Calculated properties

Co$_{3}$FeY$_{2}$ (10-10) [No. 194], 4.4-Å-thick slab | PBEsol | calculated band gap: 0.00 eV